Calculated properties

[DFT-r2SCAN] orthorhombic La₄O₄SeS₂ (Amm2): electron effective mass = 0.46 m_e
[r2SCAN+rVV10] tetragonal BiCaCs (P4/nmm): electron effective mass = 0.20 m_e